Calculated properties

a-SiO$_{2}$ (4.1 OH/nm²), reaction O-H* + MoCl5 → O-MoCl4* + HCl at a full inhibitor layer of trimethoxy(phenyl)silane (bound by SiPh(OMe)3 + H* → SiC8H11O2* + CH4O; 2.1 per nm²), 1.45 nm² of surface per supercell; HSE06-D3(BJ)//r2SCAN+rVV10 (remark: not checked against measurements; an unconfirmed saddle; one patch of a glass that a learned potential made; the slab has a lower form); E$_{TS}$ relative to the separated reactants: 0.14 eV; transition-state energy relative to the adsorbed state: 0.95 eV; transition-state destabilization by the inhibitor (positive if raised), inhibited minus uninhibited surface at their respective best sites: 0.65 eV